[DFT (r2SCAN)] YSc3Rh2 [Pmc21]: elastic constant C44 = 10.9 GPa, elastic constant C55 = 20.3 GPa, elastic constant C66 = 10.1 GPa
[DFT (r2SCAN)] Ir3Zn22 [C2/m], 193Ir Mössbauer spectrum: ⟨δ⟩ relative to Ir metal = -0.56 mm/s
[DFT (r2SCAN)] orthorhombic Sc8InGa2 [Immm]: density = 4.18 g/cm^3
[r²SCAN+U] triclinic Ca2NbVO6 [P-1]: V_zz(Ca) = -2.46 ×10²¹ V/m², EFG asymmetry (Ca) = 0.41, Ca NQCC (absolute value) = 2.43 MHz, highest-frequency Ca NQR line = 0.511 MHz, V_zz(Nb) = -3.06 ×10²¹ V/m², EFG asymmetry (Nb) = 0.22
[DFT (r2SCAN)] monoclinic Ba8ZnGe2 [C2/m]: incompressibility = 15 GPa
[DFT (r2SCAN)] orthorhombic Y2RuB10 [Pbam]: per-atom electron population of the occupied Y(4d) states = 1.6, band center ε_4d − E_F of occupied Y states = -3.96 eV, per-atom electron population of the occupied Ru(4d) states = 7.1, band center ε_4d − E_F of occupied Ru states = -2.78 eV, per-atom electron population of the occupied B(2p) states = 2.5, band center ε_2p − E_F of occupied B states = -4.95 eV
[DFT (r2SCAN)] LaCuGeF [P4/nmm]: bare conduction-electron plasma energy E_p = 3.44 eV, smallest eigenvalue of the unscreened plasma frequency tensor = 0.53 eV, lowest plasmon excitation energy = 1.31 eV, width of the transparency window above the plasmon = 0.00 eV, fraction of incident sunlight absorbed by an opaque specimen = 57 %, visible light transmission (VLT) through a 10 nm film = 26 %
[r²SCAN+rVV10] SrAs3 [C2/m]: mean Bader atomic volume of strontium = 19.4 Å³, mean Bader atomic volume of arsenic = 26.8 Å³